{"formula": "C", "sg": "Fd-3m", "case": "substitutional molybdenum atom (Mo_C), charge +1, spin 1/2, about C2v symmetry, nucleus: C with 4 C at 1.52 to 1.55 Å, 3.97 Å from the atom with the most spin, mean of 4 alike", "xc": "PBEsol on HSE06 geometries", "isotropic ¹³C hyperfine coupling constant [MHz]": 1.84, "anisotropic ¹³C HFC A_aniso (A∥ = A_iso + 2A_aniso) [MHz]": 0.54, "spin-up minus spin-down electron count in the atom's Voronoi cell [electrons]": 0.002}
{"formula": "4H-SiC", "sg": "P63mc", "case": "N on C's site next to Si on C's site, 4H polytype, charge 0, spin 1/2, on the hexagonal site of C and the quasi-cubic site of C, about Cs symmetry, nucleus: C with 4 Si at 1.87 to 1.91 Å, 3.53 Å from the atom with the most spin, mean of 2 alike", "xc": "PBEsol on HSE06 geometries", "remark": "this charge is never the stable one", "isotropic ¹³C hyperfine coupling constant [MHz]": 21.6, "anisotropic ¹³C HFC A_aniso (A∥ = A_iso + 2A_aniso) [MHz]": 0.19, "spin-up minus spin-down electron count in the atom's Voronoi cell [electrons]": 0.005}